Simulation summary

When Co2MnAl (space group P4/mmm, No. 123) is calculated with LDA (VWN), the density of states within about 0.2 eV of the Fermi level is 0.493 states/eV per atom, the mean Fermi velocity is 2.774 10⁵ m/s, the spin polarisation near the Fermi level is 80.54 % and the largest spin moment on one atom is 2.646 μB.